Computed values

Task: estimate the hybrid DFT (HSE06) result for hexagonal zinc monosulfide [P6$_3$mc].
Answer: theoretical band gap 3.39 eV
When ZnS (β, zincblende, F-43m) is measured, the band gap is 3.84 eV.

Task: estimate the r2SCAN-L result for triclinic AuInTe$_2$ [P1].
Answer: theoretical band gap 1.09 eV